Simulation summary

At the the study of a defect in HSE06 (with r²SCAN's lattice and size correction) level, a H interstitial defect in Be7Si7B2As16 in No. 81 shows a defect's acceptor level by HSE06, above the valence-band top of 0.88 eV, a defect's deepest level by HSE06, from the nearer band edge of 0.62 eV and a formation energy of interstitial H⁺ at the valence-band top, from H2 gas, by HSE06 of 1.53 eV.
At the the study of a defect in HSE06 (on r²SCAN's structures) level, F incorporated on the O sublattice in Na2ScIO6 in No. 148 shows a defect's acceptor level by HSE06, above the valence-band top of 2.75 eV, a defect's deepest level by HSE06, from the nearer band edge of 1.54 eV and a dopant donor level below the conduction-band bottom, by HSE06 of 1.54 eV.
According to the study of a defect in HSE06 (with r²SCAN+rVV10's lattice and size correction), Tc incorporated on the Mo sublattice in Ta2Mo2O11 in No. 166 has a defect's acceptor level by HSE06, above the valence-band top of 3.15 eV, a defect's deepest level by HSE06, from the nearer band edge of 1.01 eV and a dopant donor level below the conduction-band bottom, by HSE06 of 1.01 eV.
At the the study of a defect in HSE06 (on r²SCAN's structures) level, Ge incorporated on the Al sublattice in chalcopyrite Ga0.5Al0.5As in No. 122 shows a defect's acceptor level by HSE06, above the valence-band top of 2.04 eV.
At the the study of a defect in HSE06 (with r²SCAN+rVV10's lattice and size correction) level, F incorporated on the S sublattice in GeSiS3 in No. 14 shows a defect's acceptor level by HSE06, above the valence-band top of 2.12 eV, a defect's deepest level by HSE06, from the nearer band edge of 0.78 eV and a F's donor level below the conduction-band bottom, by HSE06 of 0.78 eV.
At the the study of a defect in HSE06 (on r²SCAN's structures) level, F on O's site in Ca2(Se2O5)(SeO3) in P-1 shows a defect's acceptor level by HSE06, above the valence-band top of 2.84 eV, a defect's deepest level by HSE06, from the nearer band edge of 2.26 eV and a dopant donor level below the conduction-band bottom, by HSE06 of 2.26 eV.
According to the study of a defect in HSE06 (with r²SCAN's lattice and size correction), Sb incorporated on the Ti sublattice in Ba4Ti11O26 in No. 1 has a defect's acceptor level by HSE06, above the valence-band top of 3.34 eV, a defect's deepest level by HSE06, from the nearer band edge of 0.93 eV and a Sb's donor level below the conduction-band bottom, by HSE06 of 0.93 eV.
At the the study of a defect in HSE06 (with r²SCAN's lattice and size correction) level, a H interstitial defect in Pb4TiO6 in No. 9 shows a defect's acceptor level by HSE06, above the valence-band top of 2.54 eV, a defect's deepest level by HSE06, from the nearer band edge of 0.80 eV, an interstitial hydrogen's donor level below the conduction-band bottom, by HSE06 of 0.80 eV and a formation energy of interstitial H⁺ at the valence-band top, from H2 gas, by HSE06 of -1.47 eV.
At the the study of a defect in HSE06 (with r²SCAN's lattice and size correction) level, a vacant O site in MgPtAu4Sc2O8 in No. 12 shows a defect's acceptor level by HSE06, above the valence-band top of 1.11 eV and a distance of the O vacancy's deepest level from a band edge, by HSE06 of 0.81 eV.
According to the study of a defect in HSE06 (with r²SCAN+rVV10's lattice and size correction), a vacant Te site in ordered In0.5Al1.5Te3 in No. 145 has a defect's acceptor level by HSE06, above the valence-band top of 1.48 eV and a distance of the anion vacancy's deepest level from a band edge, by HSE06 of 0.31 eV.
According to the study of a defect in HSE06 (with r²SCAN+rVV10's lattice and size correction), a vacant S site in In8SeS5Cl6 in No. 157 has a defect's acceptor level by HSE06, above the valence-band top of 2.35 eV, a distance of the S vacancy's deepest level from a band edge, by HSE06 of 0.49 eV and a defect's donor level by HSE06, below the conduction-band bottom of 1.92 eV.